DFT results

B2GP-PLYP-D3(BJ)//ωB97X-D3(BJ) gives the gas-phase dissociative ionization e⁻ + Hf(NMe2)(OH) → Hf(NMe2) + OH⁺ + 2 e⁻ (remark: not checked against measurements) a thermochemical threshold energy at 0 K of 18.61 eV.
rev-vdW-DF2 gives the loss of one H atom from adsorbed CHNH to the Mo(111) surface, leaving CNH* and H* a C-H distance in the transition state (breaking bond) of 1.43 Å, a magnitude of the transition state's imaginary frequency (rigid slab) of 839 cm-1, a net Bader charge on the adsorbate in the transition state of -1.39 e and a zero-point correction to the forward barrier of -0.12 eV.
rev-vdW-DF2 gives an ordered monolayer of the alcohol C10H5F17O (R-OH → RO* + H*, R = 1H,1H,2H,2H-perfluorodecyl, H* on a surface anion) on bare α-Al2O3(0001) (3.41 molecules per nm², 2 per cell) (remark: this kind of calculation missed its lab check; such tilts were far too large) a mean tilt of the tails from the surface normal of 38 degrees.
harmonic transition-state theory on r2SCAN+rVV10//rev-vdW-DF2 gives the reaction AlH2I* → AlHI* + H* on Al/Ni-terminated NiAl(110) (remark: the same calculation in rev-vdW-DF2 missed its lab check on barriers) a log10 of the forward rate constant in s⁻¹ (200 °C) of 13.0, a log10 of the forward rate constant in s⁻¹ (300 °C) of 13.1, a log10 of the forward rate constant in s⁻¹ (400 °C) of 13.1, a log10 of the backward rate constant in s⁻¹ (300 °C, per site at unit coverages) of 9.7 and a log10 of the reaction probability per collision from the gas (300 °C) of 0.0.
HSE06 + Boltzmann transport with a constant mean free path predicts that Ni2Si2Zr (space group I4/mmm, #139) (r2SCAN structure) (remark: the same calculation in r2SCAN missed its lab check) has an ordinary weak-field Hall coefficient at 295 K (negative if electron-like) (field along a) of 1.07 ×10⁻¹⁰ m³/C, an ordinary weak-field Hall coefficient at 295 K (negative if electron-like) (field along c) of 0.006 ×10⁻¹⁰ m³/C and an ordinary weak-field Hall coefficient at 295 K (negative if electron-like) (averaged over directions) of 0.713 ×10⁻¹⁰ m³/C.
DFT-PBEsol gives N-doped monoclinic Hf0.5Zr0.5O2 (P21/c) with N on 3.12% of anion sites and charge-compensating vacancies on 1.56% of O sites (clamped to the polar phase's (001) plane at 0% biaxial strain, in its own lowest orientation, one quasi-random Hf16Zr16O61N2 cell) (remark: not checked against measurements) a shortest edge of the pseudocubic cell of 5.036 Å, a middle edge of the pseudocubic cell of 5.238 Å and a longest edge of the pseudocubic cell of 5.286 Å.
rev-vdW-DF2 predicts that NH3 adlayer on the Co(0001) surface (0.85 nm² cell) (remark: not checked against measurements; at best metastable in rev-vdW-DF2) has a mean adsorption energy per adsorbate (negative if bound) (7.1 per nm²) of -0.42 eV.
PBE0-D3(BJ)/SMD//B3LYP-D4 predicts that the bond-breaking attack of water aided by ethylenediamine on the Si–Si bond of the Si model cluster Si(SiH3)F2-SiH3 in aqueous solution (3 further explicit waters, etchant at 1 mol/L, associative path) (remark: this method missed its lab check; in ωB97M-V/SMD it lies below a neighboring minimum, so is no barrier from that side) has a Gibbs energy of the second transition state relative to the separated reactants (H transfer, 25 °C) of -17.6 kJ/mol.
DFT-HSE06 predicts that an oxygen vacancy in wurtzite zinc oxide (charge +1, spin 1/2, about C3v symmetry, nucleus: O with 4 Zn at 1.94 to 1.99 Å, 1.94 Å from the atom with the most spin, mean of 3 alike) (remark: this charge is never the stable one) has an isotropic ¹⁷O hyperfine coupling a of -17.7 MHz, an axial ¹⁷O hyperfine coupling b (A∥ = a + 2b) of -3.93 MHz, a quadrupole coupling eQVzz/h of ¹⁷O of -0.76 MHz, a field-gradient asymmetry η of 0.41, a net spin on the atom (in its Voronoi cell) of 0.025 electrons and a net s spin on the atom (in its PAW sphere) of 0.002 electrons.
HSE06 ΔSCF on r2SCAN geometries predicts that an In atom (neighbours O at 2.07, 2.07, 2.12, 2.13 and 2.37 Å; nearest metal Ga at 3.06 Å) in amorphous In-Ga oxide (In:Ga = 1:5) (defect-free, quenched sample 1) (remark: not checked against measurements; a learned potential made the glass) has a core-level In 3d binding-energy shift (relative to its element's mean in the defect-free film) of 0.29 eV.
transition-state theory on r2SCAN+rVV10 gives the reaction O-H* + Ru(EtCp)2 → O-Ru(EtCp)* + EtCpH (Ru(EtCp)2 = bis(ethylcyclopentadienyl)ruthenium) at a full inhibitor layer of (dimethylamino)dimethyl(3,3,3-trifluoropropyl)silane (bound by SiMe2(C2H4CF3)(NMe2) + H* → SiC5H10F3* + C2H7N; 0.7 per nm²) on methylated amorphous SiO2 as a model for SiOCH, with 2.8 Si–CH3 nm⁻² and 1.4 OH nm⁻² (1.45 nm² cell, gas at 10 Pa) (remark: not checked against measurements; an unconfirmed saddle; includes a rearrangement of the surface; one patch of a glass that a learned potential made; the slab may have a lower form; with estimated vibrations) a log10 of the net rate per site in s⁻¹, ignoring competing reactions (150 °C) of -25.1, a log10 of the net rate per site in s⁻¹, ignoring competing reactions (250 °C) of -19.5 and a log10 of the net rate per site in s⁻¹, ignoring competing reactions (350 °C) of -16.0.
r2SCAN + dilute-defect thermodynamics with r2SCAN vibrations gives an aluminum vacancy in AlCu (space group C2/m, #12) (site of multiplicity 2 and symmetry 2/m, cell with β = 125°) (remark: this method missed its lab check on diffusion in compounds) a log10 of the equilibrium concentration per lattice site at 400 °C (stoichiometric crystal) of -8.2, a log10 of the equilibrium concentration per lattice site at 400 °C (0.2 at.% excess Al) of -8.7 and a log10 of the equilibrium concentration per lattice site at 400 °C (0.2 at.% excess Cu) of -7.6.
ωB97M-V//ωB97X-D3(BJ) gives electron-impact ion-pair formation from gas-phase YCl2(NCO) yielding YCl2⁺ and NCO⁻ (remark: not checked against measurements) a thermochemical threshold energy at 0 K of 8.41 eV.
detailed balance with unit sticking on r2SCAN+rVV10//rev-vdW-DF2 gives Al(N(CH3)2)I2 adsorbed on Al-terminated Al3Ti(110) (remark: the same calculation in rev-vdW-DF2 missed its lab check on binding energies) a log10 of the desorption rate constant in s⁻¹ (200 °C) of -10.4, a log10 of the desorption rate constant in s⁻¹ (300 °C) of -5.3 and a log10 of the desorption rate constant in s⁻¹ (400 °C) of -1.8.
r2SCAN+rVV10 with PBEsol's Born charges and ε∞ predicts that perovskite-type SrTiO3 in which calcium replaces 4 of the strontium atoms in 8 formula units (one quasi-random cell, (001) film clamped to the lattice of SrVO3, space group Pm, pseudocubic axes a ≤ b, single domain at 0 K and fixed strain) (remark: this method missed its lab check; the perovskite cell's tilts and polarity may come from its cation order; for one orientation of the dopants; the cell is polar, so this may be a frozen ferroelectric's response; omits the quantum motion that keeps real SrTiO3 non-polar) has a mean static permittivity of 119, a static permittivity normal to the film of 62.5, a static permittivity along a of 125, a static permittivity along b of 170 and a static permittivity along c of 62.5.
DFT-r2SCAN predicts that Cl at a vacancy trap on the Al sublattice of rhodium aluminide (space group Pm-3m, #221) (Cl next to 8 Rh and 6 Al) has a vibrational energy ħω of Cl in the fixed host (lowest of three modes) of 21 meV, a vibrational energy ħω of Cl in the fixed host (middle of three modes) of 21 meV and a vibrational energy ħω of Cl in the fixed host (highest of three modes) of 21 meV.
r2SCAN+rVV10 predicts that monoclinic (P21/c) Hf0.5Zr0.5O2 with Mg on 3.12% of the cation sites and compensating vacancies on 1.56% of the O sites (clamped to the polar phase's (001) plane at -2% biaxial strain, in its own lowest orientation, one quasi-random Zr16Hf15MgO63 cell) has a mean Bader charge of Mg of 1.76 e, a mean Bader charge of Hf of 2.71 e, a mean Bader charge of Zr of 2.67 e and a mean Bader charge of O of -1.35 e.
LAK on r2SCAN geometries gives an O atom (bonded to 3 In and 1 Zn; 2.77 Å from the defect) at interstitial H (charge -1; as H on metal; nearest metals Zn at 1.6 Å, In at 2.0 Å, In at 3.3 Å, Ga at 3.4 Å and In at 3.6 Å) in amorphous multicomponent oxide with In, Ga and Zn cations in a mole ratio of 2:2:1 (remark: such values missed their lab check; a learned potential made the glass; usually not the lowest form at this charge; includes a lasting rearrangement of the glass) a quadrupole coupling C_Q of ¹⁷O of -2.90 MHz.
PBE0-D3(BJ)//ωB97X-D3(BJ) gives dissociative electron ionisation of an isolated PH2I molecule into PH2⁺, atomic iodine and 2 outgoing electrons (remark: not checked against measurements) a thermochemical threshold energy at 0 K of 12.17 eV.
r2SCAN+rVV10 predicts that one Cd atom on freestanding single-layer h-BN with an isolated B monovacancy (where it lands, in a periodic sheet of 71 atoms) has a highest filled level relative to the vacuum (on the atom's side) of -4.99 eV and a lowest empty level relative to the vacuum (on the atom's side) of -4.65 eV.
HSE06 on r2SCAN geometries gives an In atom (bonded to 5 O; to 6 O without the defect; 2.26 Å from the defect) at an O vacancy (charge 0; the missing O was bonded to 3 In; nearest metals In at 1.5 Å, In at 2.0 Å, In at 2.3 Å, In at 3.4 Å and In at 3.6 Å) in amorphous In2O3 (remark: such values missed their lab check, which had only other elements; a learned potential made the glass; it may ionize in a larger cell) a quadrupole coupling C_Q of ¹¹⁵In of -184 MHz.
r2SCAN+rVV10 gives a surface Ru atom (bonded to O and 9 Ru, and to F of the adsorbate; 1.1 Å below the adsorbate-free surface's top heavy atom) beside intact adsorbed MoF6 on (0001) face of ruthenium with 25% of its hcp hollows filled by oxygen in a 2×2 superstructure (coverage 0.99 per nm²) (remark: partly dissociated, with a bond stretched by over 18%) a bond length Ru-O of 2.02 Å, a shortest bond length Ru-Ru of 2.57 Å, a longest bond length Ru-Ru of 2.87 Å and a bond length Ru-F (to the adsorbate) of 2.14 Å.
r2SCAN-D4//ωB97X-D3(BJ) predicts that the gas-phase dissociative ionization e⁻ + InMeI → InI⁺ + CH3 + 2 e⁻ (remark: not checked against measurements) has a thermochemical threshold energy at 0 K of 9.36 eV.
LAK on r2SCAN geometries gives an In atom (bonded to 5 O; 3.98 Å from the defect) at interstitial H (charge -1; as H on metal; nearest metals Zn at 1.8 Å, In at 1.9 Å, Zn at 2.5 Å, In at 2.7 Å and Ga at 3.3 Å) in amorphous multicomponent oxide with In, Ga and Zn cations in a mole ratio of 3:1:2 (remark: such values missed their lab check, which had only other elements; a learned potential made the glass; usually not the lowest form at this charge; includes a lasting rearrangement of the glass) a quadrupole coupling C_Q of ¹¹⁵In of 179 MHz.